Simulation summary

We ran r2SCAN on a PdPt4(013) slab (Immm) and found that its surface energy is 1.79 J/m2. We ran r2SCAN on a Be15MoO16(001) slab (Cm) (remark: may be polar) and found that its surface energy is 0.97 J/m2. When a Hf8C2N3(110) slab (C2/m) is calculated with r2SCAN, the surface energy is 2.33 J/m2. We ran r2SCAN on a Mg16OS15(211) slab (I-43m) (remark: may be polar) and found that its surface energy is 1.04 J/m2. When a Ba3HfSn12O16(10-1) slab (Pm) is calculated with r2SCAN, the surface energy is 0.11 J/m2. We ran r²SCAN+D4 on the (100) surface of α-GeSe (Pnma) and found that its surface energy is 0.22 J/m2. We ran r2SCAN on a Ti2MoB2(211) slab (P4/mbm) and found that its surface energy is 2.99 J/m2. When the (101) surface of ScPd5Sn (P4/mmm) is calculated with r2SCAN, the surface energy is 1.55 J/m2. We ran r²SCAN+rVV10 on an ordered Hf0.25Ti0.75(20-21) slab (P6/mmm) and found that its surface energy is 2.35 J/m2. We ran r²SCAN+rVV10 on the (311) surface of Sc3Ir5Si2 (P4/mbm) and found that its surface energy is 2.17 J/m2. We ran r2SCAN on the (11-22) surface of Sc5Ge3 (P63/mcm) and found that its surface energy is 1.45 J/m2. We ran r2SCAN on a CaPd2Ag(112) slab (I4/mmm) and found that its surface energy is 1.05 J/m2. When the (102) surface of In6Se7 (P21/m) is calculated with r²SCAN+rVV10, the surface energy is 0.43 J/m2. We ran r2SCAN on a LiDy2Ir2(001) slab (Immm) and found that its surface energy is 1.54 J/m2. We ran r2SCAN on a Nb5Mo5Si6(51-3) slab (Cm) and found that its surface energy is 2.55 J/m2. When a Hf6CoAl2(10-10) slab (P-62m) (non-spin-polarized) is calculated with r2SCAN, the surface energy is 2.00 J/m2. When a BiIn2GaS6(30-1) slab (P21/m) is calculated with r²SCAN+rVV10, the surface energy is 0.43 J/m2. When the (10-11) surface of Pb2GeTeSe2 (P3m1) is calculated with r²SCAN+rVV10, the surface energy is 0.40 J/m2. When a Na2UTiO6(0001) slab (R3) is calculated with r2SCAN, the surface energy is 0.34 J/m2. When a CuV(PO4)2(001) slab (P-1) is calculated with r²SCAN+U+rVV10 (remark: may be polar), the surface energy is 1.31 J/m2. We ran r2SCAN on a Co2Ir(101) slab (Cm) and found that its surface energy is 2.32 J/m2. We ran r2SCAN on an Y4HfN5(001) slab (I4) and found that its surface energy is 1.18 J/m2. We ran r2SCAN on a Zr5TiN6(11-20) slab (P63/mcm) and found that its surface energy is 2.00 J/m2. When a ZrRhCu2(114) slab (I4/mmm) is calculated with r²SCAN+rVV10, the surface energy is 2.32 J/m2.